First-principles data

F-covered W(100) at a coverage of 7.5 F atoms/nm², starting from the clean surface, reaction HF(g) → F(surface) + 1/2 H2(g), A = 0.80 nm² per surface cell by r2SCAN+rVV10 (remark: this method missed its lab check; r2SCAN+rVV10's magnetism here may be an artefact) -> average ΔE of reaction over the coverage range from zero to the present coverage -1.99 eV
Ge(111), with one H on each top Ge atom, after adsorbing 1.6 O per nm², reaction H2O(g) → O(surface) + H2(g), 1.25 nm² cell by RPBE//r2SCAN+rVV10 (remark: r2SCAN+rVV10 missed its lab check on metals) -> average ΔE of reaction over the coverage range from zero to the present coverage 0.07 eV
Br adsorbed on clean ZrN(100), coverage 7.2 nm⁻², reaction HBr(g) → Br(surface) + 1/2 H2(g), A = 0.84 nm² per surface cell by r2SCAN+rVV10 (remark: not checked against measurements) -> average ΔE of reaction over the coverage range from zero to the present coverage -2.20 eV
initially clean β-Si3N4(10-10) with 2.3 N/nm² replaced by Br (3 Br per N), reaction N(surface) + 3 HBr(g) → 3 Br(surface) + NH3(g), A = 1.32 nm² per surface cell by HSE06//r2SCAN+rVV10 (remark: not checked against measurements; a rebuilt layer, which a real surface needn't reach) -> average ΔE of reaction over the coverage range from zero to the present coverage -4.38 eV, incremental reaction energy, averaged from 1.5 per nm² up to this coverage -2.81 eV
initially bare 4H-SiC(11-20), after adsorbing 3.7 HF per nm², reaction HF(g) → HF(surface, split or whole), 1.07 nm² cell by rev-vdW-DF2//r2SCAN+rVV10 (remark: r2SCAN+rVV10 missed its lab check on metals) -> average ΔE of reaction over the coverage range from zero to the present coverage -3.83 eV, incremental reaction energy, averaged from 0.9 per nm² up to this coverage -3.88 eV
initially bare rutile GeO2(110), after replacing 2.8 O per nm² by S, reaction O(surface) + 1/2 S2(g) → S(surface) + 1/2 O2(g), A = 1.07 nm² per surface cell by r2SCAN+rVV10 (remark: not checked against measurements; sensitive to the slab's thickness) -> average ΔE of reaction over the coverage range from zero to the present coverage 1.80 eV
hydroxylated monoclinic ZrO2(001), with 7.5 bridging OH per nm², after replacing 1.9 OH per nm² by Br, reaction OH(surface) + HBr(g) → Br(surface) + H2O(g), A = 1.07 nm² per surface cell by r2SCAN+rVV10 (remark: not checked against measurements) -> average ΔE of reaction over the coverage range from zero to the present coverage -0.04 eV, incremental reaction energy, averaged from 0.9 per nm² up to this coverage -0.10 eV
α-quartz SiO2(10-10) with 7.6 vicinal silanols per nm², after replacing 5.3 OH per nm² by F, reaction OH(surface) + 1/2 F2(g) → F(surface) + 1/2 O2(g) + 1/2 H2(g), 1.31 nm² cell by HSE06//r2SCAN+rVV10 (remark: not checked against measurements) -> average ΔE of reaction over the coverage range from zero to the present coverage -0.51 eV